First-principles data

When the aqueous conversion of [Fe(C2H3N3)2(H2O)4]³⁺ (octahedral, sextet, ligand bound by 2 ring N, protonated at ring N ×2) to [Fe(C2H3N3)(C2H4N3)(OH)(H2O)3]³⁺ (octahedral, sextet, ligand bound by 2 ring N, protonated at ring N ×3) (balanced by liquid water; ligand, in any protonation state: 1,2,4-triazole) is calculated with r²SCAN-D4/SMD//B3LYP-D4 with no outer waters (remark: not checked against measurements), the standard Gibbs energy difference (products − reactants) at 25 °C is -10.5 kJ/mol.
When the aqueous conversion of [Sb(C5H7O2)(OH)2] (seesaw, singlet, ligand bound by 2 carbonyl O) to [Sb(C5H8O2)(OH)3] (seesaw, singlet, ligand bound by 1 carbonyl O, protonated at carbonyl O) (balanced by liquid water; ligand, in any protonation state: acetylacetonate) is calculated with ωB97M-V/SMD//B3LYP-D4 with no outer waters (remark: not checked against measurements), the standard Gibbs energy difference (products − reactants) at 25 °C is 15.0 kJ/mol.